Computed values

r²SCAN predicts that Mn2CoP2 [P-4m2] has a net magnetic moment μ of 0.00 μB per atom.
r²SCAN gives tetragonal Ti6Pd2Cd [I4/mmm] a net magnetic moment μ of 0.00 μB per atom.
r²SCAN gives WC-type ReC a net magnetic moment μ of 0.00 μB per atom.
r²SCAN gives tetragonal Hf2RuAu2 [I4/mmm] a net magnetic moment μ of 0.07 μB per atom.
r²SCAN gives triclinic CdSeSO7 [P-1] a net magnetic moment μ of 0.00 μB per atom.
r²SCAN+U+rVV10 predicts that LiMnGe2O6 [Pmna] has a net magnetic moment μ of 0.00 μB per atom.
LAK gives K2P3 [Fmmm] a net magnetic moment μ of 0.00 μB per atom.
r²SCAN predicts that orthorhombic Rb5KO3 [Amm2] has a net magnetic moment μ of 0.00 μB per atom.
r²SCAN+U gives Ca2CdWO6 [P-31c] a net magnetic moment μ of 0.00 μB per atom.
r²SCAN+U+rVV10 gives cubic Tl6VI8 [Fm-3m] a net magnetic moment μ of 0.00 μB per atom.
r²SCAN+rVV10 predicts that tetragonal AgInI2 [I4/mcm] has a net magnetic moment μ of 0.00 μB per atom.
r²SCAN predicts that orthorhombic Cs2CdSn [Cmcm] has a net magnetic moment μ of 0.00 μB per atom.
r²SCAN predicts that tetragonal SnWO4 [I4_1/amd] has a net magnetic moment μ of 0.00 μB per atom.
GGA-PBE predicts that hexagonal TiOsSi [P-62m] has a net magnetic moment μ of 0.00 μB per atom.
r²SCAN gives Pt6BeAl [Fm-3m] a net magnetic moment μ of 0.00 μB per atom.
GGA-PBE predicts that tetragonal K5SbTe [P4/mmm] has a net magnetic moment μ of 0.00 μB per atom.